Task: estimate the DFT (PBEsol) result for orthorhombic LiCd₂GaSe₂S₂ (Fmm2, No. 42).
Answer: ε_s 9.3

Task: estimate the DFT (PBEsol) result for tetragonal Mg₄ZnSe₅ (I4̄m2, No. 119).
Answer: ε_s 7.8

Q: What does DFT (PBEsol) give for orthorhombic K₂Li₂SnTe₄ (Fmm2, No. 42) (remark: doubtful)?
A: The ε_s is 10.8.

Task: estimate the r²SCAN+D3(BJ)-ATM result for monoclinic MgCd₃Sn₂O₈ (Pm, No. 6).
Answer: ε_s 13.7